Calculated properties

an extra O atom in amorphous TiN, mean over cells by r²SCAN on a learned potential's geometries (remark: a learned potential made the glass; too high, as those sites weren't relaxed in DFT) -> median ΔE$_{site}$ of the other sites above the global-minimum site 3.57 eV